Pt₈AgAu (P2/m, No. 10) by optB86b-vdW → density of states within about 0.2 eV of the Fermi level 1.413 states/eV per atom